## gas-phase dissociative ionization e⁻ + SiH3(Me-amd) → SiH3⁺ + Me-amd + 2 e⁻, Me-amd: N,N'-dimethylacetamidinato
PBE0-D3(BJ)//ωB97X-D3(BJ) results
remark: not checked against measurements
thermochemical threshold energy at 0 K: 11.94 eV

## reaction SOBr(g) + e⁻ → SBr(g) + O⁻(g)
ωB97M-V//ωB97X-D3(BJ) results
remark: not checked against measurements
thermochemical threshold energy at 0 K: 3.17 eV

## dissociative electron ionisation of an isolated SiH(NH2)2 molecule into Si(NH2)2⁺, atomic hydrogen and 2 outgoing electrons
r²SCAN-D4//ωB97X-D3(BJ) results
remark: not checked against measurements
thermochemical threshold energy at 0 K: 9.87 eV

## gas-phase ion-pair formation e⁻ + Ti(NMe2)2(OH) → Ti(NMe2)(OH)⁺ + NMe2⁻ + e⁻
ωB97M-V//ωB97X-D3(BJ) results
remark: not checked against measurements
thermochemical threshold energy at 0 K: 9.17 eV

## gas-phase dissociative electron attachment e⁻ + MoO2Cl(NEt2) → MoO2Cl + NEt2⁻
B2GP-PLYP-D3(BJ)//ωB97X-D3(BJ) results
remark: not checked against measurements
thermochemical threshold energy at 0 K: 3.27 eV

## dissociative electron attachment to gas-phase MoFCl3 yielding MoCl3⁻ + F
r²SCAN-D4//ωB97X-D3(BJ) results
remark: not checked against measurements
thermochemical threshold energy at 0 K: 2.56 eV

## the gas-phase ion-pair formation e⁻ + ZrH(NHMe)3 → ZrH(NHMe)2⁺ + NHMe⁻ + e⁻
B2GP-PLYP-D3(BJ)//ωB97X-D3(BJ) results
remark: not checked against measurements
thermochemical threshold energy at 0 K: 9.66 eV

## gas-phase ion-pair dissociation e⁻ + TaCl3Br2 → TaCl2Br2⁺ + Cl⁻ + e⁻
B2GP-PLYP-D3(BJ)//ωB97X-D3(BJ) results
remark: not checked against measurements
thermochemical threshold energy at 0 K: 7.05 eV

## gas-phase EI fragmentation V(SH) + e⁻ → [SH]⁺ + V + 2e⁻
CCSD(T)//ωB97X-D3(BJ) results
remark: not checked against measurements; a ground state's spin is unsure
thermochemical threshold energy at 0 K: 13.40 eV

## gas-phase ion-pair formation e⁻ + GeH3(OSiMe3) → GeH3⁻ + OSiMe3⁺ (rearranged) + e⁻
ωB97M-V//ωB97X-D3(BJ) results
remark: not checked against measurements
thermochemical threshold energy at 0 K: 8.70 eV

## electron-impact fragmentation of In(OH)2 gas into the positive ion In(OH)⁺ and the negative ion OH⁻
B2GP-PLYP-D3(BJ)//ωB97X-D3(BJ) results
remark: not checked against measurements
thermochemical threshold energy at 0 K: 9.08 eV

## dissociative electron attachment to gas-phase MoCl2 yielding MoCl⁻ + Cl
PBE0-D3(BJ)//ωB97X-D3(BJ) results
remark: not checked against measurements; a ground state's spin is unsure
thermochemical threshold energy at 0 K: 2.76 eV

## gas-phase dissociative ionization e⁻ + WO2Me → W(O)Me + O⁺ + 2 e⁻
ωB97M-V//ωB97X-D3(BJ) results
remark: not checked against measurements
thermochemical threshold energy at 0 K: 21.10 eV

## dissociative electron attachment to gas-phase RhOBr2 yielding RhOBr⁻ + Br
CCSD(T)//ωB97X-D3(BJ) results
remark: not checked against measurements; some of this molecule's thresholds have a large triples correction
thermochemical threshold energy at 0 K: -0.50 eV

## gas-phase ion-pair formation e⁻ + GeMeEt → GeEt⁺ + CH3⁻ + e⁻
B2GP-PLYP-D3(BJ)//ωB97X-D3(BJ) results
remark: not checked against measurements
thermochemical threshold energy at 0 K: 9.56 eV

## dissociative electron ionisation of an isolated Ir(CO)3 molecule into Ir(CO)2⁺, neutral CO and 2 outgoing electrons
CCSD(T)//ωB97X-D3(BJ) results
remark: not checked against measurements; a ground state's spin is unsure
thermochemical threshold energy at 0 K: 9.76 eV